| Formula | Case | Theory | Remark | Result |
|---|---|---|---|---|
| H-terminated diamond(111) surface, one H atom per outermost C atom | adsorbed product of the step C-H* + SiMe3(NMe2) → C-SiMe3* + HNMe2, surface coverage 1.14 nm⁻² | r2SCAN on r2SCAN+rVV10 geometries | the product may have lower forms | change in vacuum level on adsorption (after minus before) 0.00 eV |
| H3O⁺-assisted Si–O scission of Si(NH2)(OH)2-OSiH3 (SiON cluster model) by H3PO4 in water | 3 additional explicit water molecules, 1 M preassociated etchant, associative pathway | ωB97M-V/SMD//B3LYP-D4 | this method missed its lab check; B3LYP-D4 and ωB97M-V disagree, so the saddle may be misplaced | gas-phase electronic energy term in the Gibbs free energy barrier ΔG‡ at 25 °C 32.8 kJ mol⁻¹; continuum solvation component of the Gibbs free energy barrier at 25 °C 16.7 kJ mol⁻¹; vibrational zero-point term in the activation Gibbs energy at T = 25 °C -4.9 kJ mol⁻¹; thermal enthalpy term ΔH‡_therm of the Gibbs energy of activation at 25 °C 1.3 kJ mol⁻¹; entropy correction (-TΔS) to the Gibbs activation energy at 25 °C -2.3 kJ mol⁻¹ |